According to detailed balance with unit sticking on r2SCAN+rVV10//rev-vdW-DF2, TiI4* on Al-terminated Al3Ti(110) (remark: the same calculation in rev-vdW-DF2 missed its lab check on binding energies; may include the slab's own magnetism) has a log10 of the desorption rate constant in s⁻¹ (200 °C) of -10.1, a log10 of the desorption rate constant in s⁻¹ (300 °C) of -5.4 and a log10 of the desorption rate constant in s⁻¹ (400 °C) of -2.0.

At the RPBE-D3//r2SCAN+rVV10 level, Cr(CO)6 on am-Al2O3 with a surface OH concentration of 7.2×10¹⁴ cm⁻² (non-dissociative adsorption, θ = 0.90 nm⁻²) (remark: not checked against measurements; one small patch, and a learned potential made the glass; the surface is metastable, as it has a lower form; a bond of the surface opens) shows an adsorption energy (negative if bound) of -0.68 eV.

According to r2SCAN-D4/SMD//B3LYP-D4, F⁻-induced Si–N bond scission in Si(NH2)3-NHSi(NH2)3 (a cluster representing silicon nitride) in water (3 extra explicit H2O, [etchant] = 1 M, associative pathway) (remark: this method missed its lab check) has a Gibbs energy of the product complex relative to the separated reactants (25 °C) of 34.9 kJ/mol.

At the HSE06 level, P incorporated on the Si sublattice (P_Si) in sinoite (Si2N2O) (charge -2, spin 1/2, about C1 symmetry, nucleus: Si with 3 N at 1.63 to 1.78 Å and 1 O at 1.66 Å, 3.94 Å from the atom with the most spin) (remark: this charge is never the stable one; the isotropic part lacks core polarization) shows a principal ²⁹Si hyperfine value (smallest in size) of -4.17 MHz, a principal ²⁹Si hyperfine value (middle in size) of -4.75 MHz and a principal ²⁹Si hyperfine value (largest in size) of -8.65 MHz.

According to r2SCAN+rVV10, an isolated W atom on a single WSe2 layer has a distance to the nearest Se atom (at the easiest hop's saddle) of 2.72 Å, a height above the clean surface's outermost atom (at the easiest hop's saddle) of 2.16 Å, a Bader charge (at the easiest hop's saddle) of 0.29 e and a magnitude of its Hirshfeld spin moment (at the easiest hop's saddle) of 4.98 μB.

At the PBEsol level, the Si adatom on Si/Ti-terminated C54 TiSi2(100) (ideal cut, with a the shortest axis and c the longest) (remark: not checked against measurements; this ideal face wouldn't be stable in equilibrium) shows an effective formation energy (against the bulk, stoichiometric crystal at 300 °C) of -1.19 eV.

At the rev-vdW-DF2 level, the band of the Si-H stretch of SiH bonded to three C (the higher in wavenumber of 2 such; 2 modes per cell) at the reacting site after the step SiH4(g) → SiH3* + H* (at two bonded surface atoms (bare Si and bare C)) on 4H-SiC(11-20) covered with hydrogen except at the reacting site (1.1 nm² supercell) (remark: the product may have lower forms) shows a mean length of the stretching bonds of 1.492 Å.

According to r2SCAN+rVV10//rev-vdW-DF2, the reaction Mo(PhMe)2* + O* → Mo(PhMe)* + cyclo[C(CH3)(O)CHCHCHCHCH]* on Mo(110) (remark: this method puts whole depositions too far uphill) has a reaction energy (each species adsorbed separately) of -1.71 eV.

At the DD-RSH-CAM level, Ta incorporated on the Ge sublattice (Ta_Ge) in alpha-GeSe (Pnma) (remark: a charge may not be stable; a further charge may be stable) shows a highest stable charge of 3 e and a lowest stable charge of -2 e.

At the transition-state theory on ωB97M-V//r2SCAN+rVV10 level, HfCl4 adsorbed on a full inhibitor layer of acetic acid (bound by AcOH + OH* → C2H3O2* + H2O; 4.1 per nm²) on a-TiO2 slab with 4.1 surface OH per nm² (1.46 nm² surface unit cell) (remark: not checked against measurements; one patch of a glass that a learned potential made; with estimated vibrations) shows a Arrhenius activation energy of molecular desorption (250 °C) of 1.26 eV.

At the RPBE//rev-vdW-DF2 level, the surface reaction Mo(NH)F4(ads) → MoF4(ads) + NH(ads) on Mo/N-terminated β-Mo2N(001) shows an activation barrier from the adsorbed reactant of 1.64 eV.

At the LAK + Boltzmann transport with a constant mean free path level, LaPd2Ge2 (I4/mmm) (r2SCAN structure) (remark: not checked against measurements) shows a transverse orbital magnetoresistance Δρ/ρ (averaged over three axes, with field times mean free path at 100 T nm) of 0.69 %, a transverse orbital magnetoresistance Δρ/ρ (averaged over three axes, with field times mean free path at 1000 T nm) of 19 %, a longitudinal orbital magnetoresistance Δρ/ρ (averaged over three axes, with field times mean free path at 100 T nm) of 0.21 % and a longitudinal orbital magnetoresistance Δρ/ρ (averaged over three axes, with field times mean free path at 1000 T nm) of 8.0 %.

At the r²SCAN level, an O atom (bonded to 3 Ga; 3.54 Å from the defect) at an O vacancy holding two H (charge +2; as one H on metal and a hydroxyl; the missing O was bonded to 2 Ga and 1 Zn; nearest metals Ga at 1.8 Å, Zn at 1.9 Å, Ga at 2.4 Å, In at 2.8 Å and Zn at 3.6 Å) in amorphous InGaZnO4 (cooled at 270 K/ps) (remark: such values missed their lab check; a learned potential made the glass; includes a lasting rearrangement of the glass) shows a quadrupole coupling C_Q of ¹⁷O of 5.77 MHz and a field-gradient asymmetry η of 0.04.

According to DD-PBE0 on r2SCAN geometries, an additional magnesium atom in the amorphous Al2O3 matrix (electron chemical potential at midgap) (remark: not checked against measurements; a learned potential made the glass) has a most stable charge state of 2 e.

At the r2SCAN-D4/SMD//B3LYP-D4 level, the aqueous cleavage of the Si-Ge bond of SiH(SiH3)2-GeH3 (a cluster model of SiGe) by F⁻ (3 further explicit waters, etchant at 1 mol/L, an alternative to the lowest path found, direct path with no adduct) (remark: this method missed its lab check; ωB97M-V's barriers for Ge and SiGe are far above those from measured etch rates) shows a Gibbs energy barrier at 25 °C (largest rise from the reactants or any minimum reached first) of 94.0 kJ/mol.

According to HSE06, Li incorporated on the Zn sublattice complexed with a Zn vacancy (Li_Zn–V_Zn) in wurtzite ZnO (charge -2, spin 1/2, about C1 symmetry, nucleus: O with 4 Zn at 1.97 to 1.99 Å, 3.01 Å from the atom with the most spin) has an isotropic ¹⁷O hyperfine coupling a of -3.69 MHz, an axial ¹⁷O hyperfine coupling b (A∥ = a + 2b) of -3.81 MHz, a quadrupole coupling eQVzz/h of ¹⁷O of 0.23 MHz, a field-gradient asymmetry η of 0.79, a net spin on the atom (in its Voronoi cell) of 0.019 electrons and a net s spin on the atom (in its PAW sphere) of 0.001 electrons.

According to harmonic transition-state theory on rev-vdW-DF2, the reaction SiHN(C(CH3)(NCH3))(CH3)* → Me-amd* + SiH* on Cu(111) (Me-amd: N,N'-dimethylacetamidinate) (remark: this method missed its lab check on barriers) has a log10 of the forward rate constant in s⁻¹ (200 °C) of 8.0, a log10 of the forward rate constant in s⁻¹ (300 °C) of 8.8, a log10 of the forward rate constant in s⁻¹ (400 °C) of 9.4 and a log10 of the backward rate constant in s⁻¹ (300 °C, per site at unit coverages) of 10.9.

According to r2SCAN+rVV10, one Na atom on free-standing monolayer 1H-WSe2 with one W vacancy (remark: this method missed its lab check) has a binding energy (at its deepest site, against the free atom, positive if bound) of 2.81 eV, an energy relative to the free atom (at the transition state for passing through) of -1.56 eV, an energy relative to bulk Na (at its deepest site) of -1.67 eV, an energy relative to bulk Na (at the transition state for passing through) of -0.42 eV, an energy relative to an adatom on the pristine sheet (at its deepest site) of -2.00 eV and an energy relative to an adatom on the pristine sheet (at the transition state for passing through) of -0.75 eV.

At the HISS level, Mg incorporated on the Hf sublattice (Mg_Hf) in ordered Hf0.5Zr0.5O2 (Pc) (M_tot = 0 μ_B at q = 0, M_tot = 1 μ_B at q = -1) (remark: the same atoms are lower as another defect; one charge is never the lowest (negative U); one vibration describes it poorly; the host also self-traps holes; from an extrapolated curve; such barriers missed their lab check, and real ones can be far lower) shows a Marcus capture barrier (hole capture at charge -1) of 0.26 eV.

According to DD-r2SCAN, B incorporated on the Ga sublattice complexed with the Li interstitial (B_Ga–Li_i) in wurtzite GaN (most stable geometry for each charge state) (remark: not checked against measurements) has a relaxation volume (charge +1, Fermi level at the valence band top) of -7.9 Å³, a relaxation volume (charge +1, Fermi level at the conduction band bottom) of -1.9 Å³, a slope of the formation energy with tensile biaxial strain in the (001) plane (charge +1, Fermi level at the valence band top) of 138 meV/%, a slope of the formation energy with tensile strain under uniaxial stress along [100] (charge +1, Fermi level at the valence band top, minimum over orientations) of 37 meV/% and a slope of the formation energy with tensile strain under uniaxial stress along [100] (charge +1, Fermi level at the valence band top, maximum over orientations) of 51 meV/%.

According to rev-vdW-DF2, the CH3C(CH)C(CH2)CH3* ⟶ CH3C(C)C(CH2)CH3* + H* dissociation on the mixed Ru/Si-terminated (110) facet of RuSi (CsCl type) has a C-H distance in the transition state (breaking bond) of 1.62 Å, a magnitude of the transition state's imaginary frequency (rigid slab) of 737 cm-1, a net Bader charge on the adsorbate in the transition state of -1.03 e and a zero-point correction to the forward barrier of -0.19 eV.

At the r2SCAN with spin–orbit coupling + Boltzmann transport with a constant mean free path level, BaAu2Sb2 (P21/m) (r2SCAN structure, axes b < a < c) (remark: the same calculation in r2SCAN missed its lab check; without dispersion, so weakly bound layers or chains may lie too far apart; so anisotropic that a polycrystal's value can lie far from the mean) shows an apparent carrier density from the size of the mean Hall coefficient at 295 K of 7.59 ×10²² cm⁻³ and a Hall mobility at 295 K per nm of mean free path of 0.322 cm²/(V s).

At the ωB97M-V//ωB97X-D3(BJ) level, the gas-phase dissociation Ta(NEt)F3⁻ → TaF3⁻ + NEt (remark: not checked against measurements) shows a dissociation energy at 0 K of 5.58 eV.

According to ωB97M-V/SMD//B3LYP-D4, Si-C bond breaking in the Si(OH)3-CH(SiH3)2 model cluster for SiC or SiCO (etchant: HF, solvent: water) (3 extra explicit H2O, [etchant] = 1 M, associative pathway) (remark: this method missed its lab check) has an electronic energy of the reactant complex relative to the separated reactants of -36.6 kJ/mol, an electronic energy of the first transition state relative to the separated reactants (Si-F forms) of -5.6 kJ/mol, an electronic energy of the intermediate relative to the separated reactants (adduct) of -15.4 kJ/mol, an electronic energy of the second transition state relative to the separated reactants (Si-C breaks and 2 H transfers) of 74.8 kJ/mol and an electronic energy of the product complex relative to the separated reactants of -132.0 kJ/mol.

At the PBEsol level, wurtzite Al0.75Sc0.25N with La on 8.33% of the cation sites ((0001) film at +3% biaxial strain, one quasi-random Al32Sc12La4N48 cell) (remark: not checked against measurements) shows a lattice constant a of 3.396 Å and a lattice constant c of 4.886 Å.

According to r2SCAN+rVV10, Al0.75Sc0.25N in the NaCl (B1) structure containing 4.17% gadolinium on the metal sites (fully relaxed, single Al34Sc12Gd2N48 SQS) (remark: not checked against measurements) has a lattice constant a of 4.223 Å.

According to PBE0-D3(BJ)//ωB97X-D3(BJ), gaseous SeH(SiH3) (name: hydrido(silyl)selenium) (remark: not checked against measurements) has a vertical ionization energy of 9.32 eV and an adiabatic ionization energy of 9.10 eV.

According to HSE06 + Boltzmann transport with a constant mean free path, Lu2Au (Pnma) (r2SCAN-relaxed structure, b < a < c) (remark: not checked against measurements) has a transverse orbital magnetoresistance Δρ/ρ (averaged over three axes, with field times mean free path at 100 T nm) of 3.3 %, a transverse orbital magnetoresistance Δρ/ρ (averaged over three axes, with field times mean free path at 1000 T nm) of 79 %, a longitudinal orbital magnetoresistance Δρ/ρ (averaged over three axes, with field times mean free path at 100 T nm) of 1.7 % and a longitudinal orbital magnetoresistance Δρ/ρ (averaged over three axes, with field times mean free path at 1000 T nm) of 29 %.

According to harmonic transition-state theory on RPBE//rev-vdW-DF2, the elementary step MoOBr3* → MoOBr2* + Br* on Si-terminated MoSi2(10-11) (hexagonal phase) (remark: the surface itself rearranges; no saddle, as the path falls straight to the products) has a log10 of the forward rate constant in s⁻¹ (200 °C) of 13.0, a log10 of the forward rate constant in s⁻¹ (300 °C) of 13.1, a log10 of the forward rate constant in s⁻¹ (400 °C) of 13.1 and a log10 of the backward rate constant in s⁻¹ (300 °C, per site at unit coverages) of 5.4.

According to optB88-vdW//rev-vdW-DF2, AlI3 adsorbed on Al/Rh-terminated RhAl(110) precovered with 2.8 Me-amd per nm² (1.77 nm² cell, Me-amd: N,N'-dimethylacetamidinate) (remark: the same calculation in rev-vdW-DF2 missed its lab check on clean surfaces; it may split as it lands; an adsorbed state may be short-lived; the clean surface's cell may differ in width) has a change in adsorption energy from the clean surface (positive if weaker) of 0.38 eV.

At the r2SCAN+rVV10 level, a surface Si atom (bonded to 3 Co and 3 Si, and to Si of the adsorbate; level with the adsorbate-free surface's top heavy atom; one of 2 alike) beside reacted SiH2I2 (split into SiH2 (on Co and Si) and 2 × I (on Co and Si)) on Si-terminated bare CoSi2(111) surface (outermost trilayer Si-Co-Si) (θ = 0.91 nm⁻²) (remark: other products may be lower) shows a shortest bond length Si-Co of 2.21 Å, a longest bond length Si-Co of 2.26 Å, a shortest bond length Si-Si of 2.59 Å, a longest bond length Si-Si of 2.62 Å and a bond length Si-Si (to the adsorbate) of 2.52 Å.

According to ωB97M-V//r2SCAN+rVV10, CH4 adsorbate on Si(111) with a complete Si–CH3 termination layer (non-dissociative adsorption, θ = 0.87 nm⁻²) (remark: not checked against measurements) has an adsorption energy (negative if bound) of -0.11 eV.